## α-GaN, Li dopant on a Ga site (Li_Ga), total magnetization (μB): 1 for q = -1, 0 for q = -2
r²SCAN results
remark: from an extrapolated curve; such values missed their lab check
relaxation energy (charge -1, from the geometry of charge -2): 0.29 eV
Huang Rhys factor (charge -1, from the geometry of charge -2): 6.4

## monoclinic HfO2 (P21/c), S on O's site, on the O site with 3 Hf neighbours at a mean 2.08 Å, net spin 0 μB at charge 0 and 1 μB at charge -1
r²SCAN results
remark: one charge would lose its carrier to a band; such values missed their lab check
relaxation energy (charge 0, from the geometry of charge -1): 0.49 eV
Huang Rhys factor (charge 0, from the geometry of charge -1): 9.8
effective phonon energy (charge 0, along the 0/-1 configuration coordinate): 32 meV
effective phonon energy (charge -1, along the 0/-1 configuration coordinate): 18 meV

## 4H-SiC, Mn dopant on a Si site (Mn_Si), at the k site of Si, total magnetic moment 3 μ_B for q = 0 and 4 μ_B for q = -1
r²SCAN results
remark: such values missed their lab check
relaxation energy (charge 0, from the geometry of charge -1): 0.33 eV
Huang Rhys factor (charge 0, from the geometry of charge -1): 4.5
effective phonon energy (charge 0, along the 0/-1 configuration coordinate): 64 meV
relaxation energy (charge -1, from the geometry of charge 0): 0.35 eV
Huang Rhys factor (charge -1, from the geometry of charge 0): 4.7
effective phonon energy (charge -1, along the 0/-1 configuration coordinate): 66 meV

## low quartz (SiO2), Cd dopant on a Si site (Cd_Si), spin magnetic moments of 4 and 3 μB in charge states +2 and +1, respectively, metastable in charge state +1
r²SCAN results
remark: the same atoms are lower as another defect; the spin is unsure; one charge would lose its carrier to a band; from an extrapolated curve; such values missed their lab check
relaxation energy (charge +2, from the geometry of charge +1): 0.57 eV
Huang Rhys factor (charge +2, from the geometry of charge +1): 15

## c-Si, complex formed by a substitutional Sn atom and a H interstitial (Sn_Si–H_i), spin magnetic moments of 0 and 1 μB in charge states +1 and 0, respectively, metastable in charge state 0
HSE results
remark: one charge is never the lowest (negative U); such values missed their lab check
relaxation energy (charge +1, from the geometry of charge 0): 0.08 eV
Huang Rhys factor (charge +1, from the geometry of charge 0): 6.8
effective phonon energy (charge +1, along the +1/0 configuration coordinate): 11 meV
relaxation energy (charge 0, from the geometry of charge +1): 0.06 eV
Huang Rhys factor (charge 0, from the geometry of charge +1): 4.7
effective phonon energy (charge 0, along the +1/0 configuration coordinate): 13 meV

## beta-Ga2O3, C dopant on an O site (C_O), 3-coordinate O site, mean O–Ga bond length 1.91 Å, spin-only moments 1 μB (charge +3) and 0 μB (charge +2), charge +2 in a higher-lying local minimum
DD-r²SCAN results
remark: it has rearranged away from the named sites; one charge is never the lowest (negative U); such values missed their lab check
relaxation energy (charge +3, from the geometry of charge +2): 1.68 eV
Huang Rhys factor (charge +3, from the geometry of charge +2): 61
effective phonon energy (charge +3, along the +3/+2 configuration coordinate): 24 meV
relaxation energy (charge +2, from the geometry of charge +3): 1.81 eV
Huang Rhys factor (charge +2, from the geometry of charge +3): 46
effective phonon energy (charge +2, along the +3/+2 configuration coordinate): 36 meV

## β-Si3N4, S dopant on a N site (S_N), 3-coordinate N site, mean N–Si bond length 1.74 Å, spin-only moments 0 μB (charge -1) and 1 μB (charge -2), charge -1 in a higher-lying local minimum
HSE results
remark: it has rearranged away from the named sites; one charge is never the lowest (negative U); such values missed their lab check
relaxation energy (charge -1, from the geometry of charge -2): 1.12 eV
Huang Rhys factor (charge -1, from the geometry of charge -2): 36
effective phonon energy (charge -1, along the -1/-2 configuration coordinate): 27 meV
relaxation energy (charge -2, from the geometry of charge -1): 1.26 eV
Huang Rhys factor (charge -2, from the geometry of charge -1): 38
effective phonon energy (charge -2, along the -1/-2 configuration coordinate): 29 meV

## cubic GaP, O dopant on a P site (O_P), total magnetization (μB): 0 for q = +1, 1 for q = 0
HSE results
remark: this level is far from its measurements; such values missed their lab check
relaxation energy (charge +1, from the geometry of charge 0): 0.43 eV
Huang Rhys factor (charge +1, from the geometry of charge 0): 26
effective phonon energy (charge +1, along the +1/0 configuration coordinate): 16 meV
relaxation energy (charge 0, from the geometry of charge +1): 0.30 eV
Huang Rhys factor (charge 0, from the geometry of charge +1): 19
effective phonon energy (charge 0, along the +1/0 configuration coordinate): 15 meV

## diamond-cubic Ge (Fd-3m, no. 227), substitutional Ag atom (Ag_Ge), total magnetization (μB): 1 for q = 0, 2 for q = -1
HSE results
remark: the spin is unsure; such values missed their lab check
relaxation energy (charge 0, from the geometry of charge -1): 0.05 eV
Huang Rhys factor (charge 0, from the geometry of charge -1): 4.6
effective phonon energy (charge 0, along the 0/-1 configuration coordinate): 10 meV
relaxation energy (charge -1, from the geometry of charge 0): 0.06 eV
Huang Rhys factor (charge -1, from the geometry of charge 0): 6.5
effective phonon energy (charge -1, along the 0/-1 configuration coordinate): 10 meV

## α-Al2O3, P dopant on an O site (P_O), total magnetization (μB): 0 for q = +1, 1 for q = 0
HSE results
remark: a lower electronic state was found; such values missed their lab check
relaxation energy (charge +1, from the geometry of charge 0): 1.93 eV
Huang Rhys factor (charge +1, from the geometry of charge 0): 29
effective phonon energy (charge +1, along the +1/0 configuration coordinate): 62 meV
relaxation energy (charge 0, from the geometry of charge +1): 3.17 eV
Huang Rhys factor (charge 0, from the geometry of charge +1): 63
effective phonon energy (charge 0, along the +1/0 configuration coordinate): 47 meV

## ZnGaInO4 (P2/m, no. 10), In-site vacancy (V_In), ordered cation arrangement, at the In site with 6 O nearest neighbours, mean distance 2.19 Å, net magnetization 1 μB in charge state 0 and 2 μB in charge state -1, metastable structure in charge state 0
HISS results
remark: may be a broken-symmetry spin state; one charge is never the lowest (negative U); such values missed their lab check
relaxation energy (charge 0, from the geometry of charge -1): 1.42 eV
Huang Rhys factor (charge 0, from the geometry of charge -1): 47
effective phonon energy (charge 0, along the 0/-1 configuration coordinate): 27 meV
relaxation energy (charge -1, from the geometry of charge 0): 1.52 eV
Huang Rhys factor (charge -1, from the geometry of charge 0): 44
effective phonon energy (charge -1, along the 0/-1 configuration coordinate): 31 meV

## monoclinic ZrO2 (P2_1/c, no. 14), S dopant on an O site (S_O), O sublattice position coordinated by 3 Zr atoms, mean separation 2.09 Å, total spin magnetization 1 μB (charge state +1), 0 μB (charge state 0)
HSE results
remark: it has rearranged away from the named sites; one charge is never the lowest (negative U); such values missed their lab check
relaxation energy (charge +1, from the geometry of charge 0): 1.04 eV
Huang Rhys factor (charge +1, from the geometry of charge 0): 28
effective phonon energy (charge +1, along the +1/0 configuration coordinate): 31 meV
relaxation energy (charge 0, from the geometry of charge +1): 1.44 eV
Huang Rhys factor (charge 0, from the geometry of charge +1): 35
effective phonon energy (charge 0, along the +1/0 configuration coordinate): 36 meV